Computed values

- MnRuP4 (space group P2/m): PBEsol+DMFT largest lasting magnetic moment of any d shell in the paramagnetic regime 1.087 μB, largest instantaneous d-shell magnetic moment 2.059 μB, mass enhancement m*/m 2.280
- ZrV$_{2}$N (space group P4/nmm), keeping the ZrTa$_{2}$N lattice: PBEsol+DMFT largest lasting magnetic moment of any d shell in the paramagnetic regime 0.909 μB, largest instantaneous d-shell magnetic moment 2.164 μB, mass enhancement m*/m 1.777
- β-MoB, biaxially strained by -0.8% in the (001) plane: PBEsol+DMFT largest lasting magnetic moment of any d shell in the paramagnetic regime 0.037 μB, largest instantaneous d-shell magnetic moment 1.715 μB, mass enhancement m*/m 1.085
- Y$_{2}$Ni$_{2}$Te (space group P$\bar{6}$m2), biaxially strained by +1% in the (0001) plane: PBEsol+DMFT largest lasting magnetic moment of any d shell in the paramagnetic regime 0.108 μB, largest instantaneous d-shell magnetic moment 1.009 μB, mass enhancement m*/m 1.230
- NbIrCoAl (space group F$\bar{4}$3m): PBEsol+DMFT largest lasting magnetic moment of any d shell in the paramagnetic regime 1.485 μB, largest instantaneous d-shell magnetic moment 1.776 μB
- Ca$_{2}$RuZnO$_{6}$ (space group I4/m): PBEsol+DMFT largest lasting magnetic moment of any d shell in the paramagnetic regime 1.515 μB, largest instantaneous d-shell magnetic moment 2.120 μB
- ZrTiN2 (space group R-3m): PBEsol+DMFT largest lasting magnetic moment of any d shell in the paramagnetic regime 0.097 μB, largest instantaneous d-shell magnetic moment 1.416 μB, mass enhancement m*/m 1.125
- NbAs (space group I4$_{1}$md): PBEsol+DMFT largest lasting magnetic moment of any d shell in the paramagnetic regime 0.000 μB, largest instantaneous d-shell magnetic moment 1.732 μB, mass enhancement m*/m 1.092
- La$_{2}$Pd$_{2}$Si (space group Immm): PBEsol+DMFT largest lasting magnetic moment of any d shell in the paramagnetic regime 0.000 μB, largest instantaneous d-shell magnetic moment 0.753 μB, mass enhancement m*/m 1.007
- MnCo$_{2}$Ga$_{3}$ (space group P4/mmm), biaxially strained by -3.6% in the (110) plane: PBEsol+DMFT largest lasting magnetic moment of any d shell in the paramagnetic regime 2.422 μB, largest instantaneous d-shell magnetic moment 2.887 μB
- CrIn2SbO8 (space group Cmmm), on the lattice of MoIn2SbO8: PBEsol+DMFT largest lasting magnetic moment of any d shell in the paramagnetic regime 1.152 μB, largest instantaneous d-shell magnetic moment 1.886 μB, mass enhancement m*/m 3.490
- WV (space group Fd$\bar{3}$m): PBEsol+DMFT largest lasting magnetic moment of any d shell in the paramagnetic regime 0.219 μB, largest instantaneous d-shell magnetic moment 1.851 μB, mass enhancement m*/m 1.201
- MgTiGa$_{2}$ (space group P4/mmm): PBEsol+DMFT largest lasting magnetic moment of any d shell in the paramagnetic regime 0.235 μB, largest instantaneous d-shell magnetic moment 1.690 μB, mass enhancement m*/m 1.268
- SnVS3Se (space group P3m1), on the lattice of SnTaS3Se: PBEsol+DMFT largest lasting magnetic moment of any d shell in the paramagnetic regime 1.100 μB, largest instantaneous d-shell magnetic moment 1.975 μB, mass enhancement m*/m 2.017
- MnAu$_{5}$ (space group P$\bar{6}$2m), +4.5% [0001]/[1$\bar{1}$00] shear strain: PBEsol+DMFT largest lasting magnetic moment of any d shell in the paramagnetic regime 3.945 μB, largest instantaneous d-shell magnetic moment 4.021 μB
- delafossite PdCoO$_{2}$, under 10 GPa pressure: PBEsol+DMFT largest lasting magnetic moment of any d shell in the paramagnetic regime 0.068 μB, largest instantaneous d-shell magnetic moment 1.024 μB, mass enhancement m*/m 1.198